Computed values

Q: What does r2SCAN+rVV10 give for La3AgSiS7 (#173)?
A: The net magnetic moment μ is 0.0 μ_B/atom.

In experiments on Ca3N2 (Ia-3), the formation enthalpy is -103.2 kcal/mol.
Q: What does r²SCAN give for Ca3N2 (Ia-3) (no spin)?
A: The formation energy per atom is -1.0 eV atom⁻¹.

Q: What does r²SCAN give for CdZn15Si8O40 (P1)?
A: The V/N is 14 Å3/atom.

Q: What does HSE06 give for Mg2SnGeP4 (#82)?
A: The V/N is 23 Å3/atom.